Q: What does PBE+D3(BJ) give for LiInO2 (P4/nmm) ((001) plane strained biaxially by +1.5%, remaining dimensions unchanged) (remark: doubtful)?
A: The calculated smallest direct gap is 1.254 eV.